According to PBEsol, ordered In0.5Ga0.5N in R3m, No. 160 (+1% [0001] uniaxial strain) has a lattice parameter a of 3.342 Å, a c lattice constant of 16.71 Å, a density of 6.548 g/cc, a ⟨dNN⟩ of 1.997 Å, a shortest center-to-vertex distance in the In coordination polyhedron of 2.110 Å and a longest In–X distance (X = first-shell neighbor) of 2.178 Å.
At the PBE+D3(BJ) level, ReWS2Se2 in P3m1 (at 4.5 GPa) shows a lattice parameter a of 3.142 Å, a c lattice constant of 12.05 Å, a density of 9.546 g/cc, a ⟨dNN⟩ of 2.430 Å, a shortest center-to-vertex distance in the W coordination polyhedron of 2.392 Å and a longest W–X distance (X = first-shell neighbor) of 2.518 Å.